Calculated properties

Crystal; Space group; Case; Theory; Result
monoclinic Ta₂Nb₂Mo₂C₃; C2/m; under biaxial strain of +3% in the (001) plane; DFT (PBEsol); "maximum first-shell bond length around molybdenum 2.163 Å; out-of-plane strain ε⊥ for the (001) orientation -1.489 %"
orthorhombic SnMoS₄; Imma; at 0.5 gigapascals; DFT (PBEsol); "maximum first-shell bond length around molybdenum 2.416 Å; volumetric strain -1.460 %"
monoclinic MoReS₄; Cm; under biaxial strain of +0.5% in the (100) plane; PBE+D3(BJ); "maximum first-shell bond length around molybdenum 2.447 Å; out-of-plane strain ε⊥ for the (100) orientation -0.380 %"
NbW2Mo2Si10; Fmmm; +0.8% biaxial strain in the (100) plane; DFT (PBEsol); "maximum first-shell bond length around molybdenum 2.662 Å; out-of-plane strain ε⊥ for the (100) orientation -0.267 %"
monoclinic WMo₃N₄; C2/m; under biaxial strain of +2.4% in the (100) plane; DFT (r2SCAN); "maximum first-shell bond length around molybdenum 2.258 Å; out-of-plane strain ε⊥ for the (100) orientation -1.405 %"
orthorhombic NbMoN₂; Imm2; under biaxial strain of -1.5% in the (001) plane; DFT (r2SCAN); "maximum first-shell bond length around molybdenum 2.208 Å; out-of-plane strain ε⊥ for the (001) orientation 0.940 %"
MoFeB2; Pmc21; -2% biaxial strain in the (100) plane; DFT (PBEsol); "maximum first-shell bond length around molybdenum 2.287 Å; out-of-plane strain ε⊥ for the (100) orientation 1.609 %"
TiMo3S4Se4; Pmm2; +3% biaxial strain in the (010) plane; r2SCAN+rVV10; "maximum first-shell bond length around molybdenum 2.544 Å; out-of-plane strain ε⊥ for the (010) orientation -1.331 %"